5-atom Zn nucleus on a Ti(0001) substrate, lowest-energy flat-lying configuration
functional: PBEsol
remark: the program warned about an electronic state; the slab's magnetism may be an artefact
shortest Zn-Zn distance within the cluster: 2.64 Å
shortest distance to a surface Ti atom: 2.50 Å
net Hirshfeld spin moment on the cluster: 0.0 μB
adhesion energy against the free cluster frozen in this shape (positive if bound): 8.85 eV

Zn_5/ML-MoS₂ (ML = monolayer), lowest-energy flat-lying configuration
functional: r²SCAN+rVV10
shortest Zn-Zn distance within the cluster: 2.54 Å
shortest distance to a surface S atom: 2.84 Å
net Bader charge on the cluster: 0.69 e
net Hirshfeld spin moment on the cluster: 0.0 μB
adhesion energy against the free cluster frozen in this shape (positive if bound): 1.80 eV

Zn 5-mer on clean Ge(100) reconstructed p(2×2) with buckled dimers, energetically preferred 3D or upright adsorption geometry
functional: r²SCAN+rVV10
shortest Zn-Zn distance within the cluster: 2.40 Å
shortest distance to a surface Ge atom: 2.42 Å
net Bader charge on the cluster: 0.81 e
net Hirshfeld spin moment on the cluster: 0.0 μB
adhesion energy against the free cluster frozen in this shape (positive if bound): 5.44 eV

4-atom Zn cluster on the bare TiN(100) surface, energetically preferred 3D or upright adsorption geometry
functional: r²SCAN+rVV10
shortest Zn-Zn distance within the cluster: 2.45 Å
shortest distance to a surface N atom: 2.15 Å
net Bader charge on the cluster: -0.24 e
net Hirshfeld spin moment on the cluster: 0.0 μB
adhesion energy against the free cluster frozen in this shape (positive if bound): 1.94 eV